First-principles data

Mg2Zn3S5 (I4/mmm) by MACE-MPA-0 (machine-learned potential) -> volume 17.0 Å³/atom
PtSnS₂Se₂ (P3̄m1), biaxial ε∥ = -2%, (0001) plane by HISS -> calculated band gap 1.12 eV